DFT results

crystal; symmetry; case; method; remark; result
tetragonal La4Al3FeC4N4; I-42m, #121; -; MACE-MPA-0 (machine-learned potential); -; "shear modulus (Hill average) 59.65 GPa; Young's modulus (Hill average) 154.0 GPa; highest zone-centre vibration of the computed cell 909.4 cm⁻¹; Poisson's ratio (Hill average) 0.291; longitudinal speed of sound in a polycrystal 5.677 km/s; transverse speed of sound in a polycrystal 3.082 km/s"
tetragonal ordered Ta0.2Nb0.8Mn; P4/mmm, #123; (101) slab, 11.9 Å slab; WC; -; work function 3.4 eV
orthorhombic HfIrAl2; Cmcm, #63; (010) slab, 9.6 Å slab; DFT-HSE06; doubtful: it includes the strain energy of another functional's geometry; surface energy 2.0 J/m²
Mg4AgGa5; P4/mmm; (110) surface, 4.2 Å film; DFT-PBEsol; -; calculated band gap 0.0 eV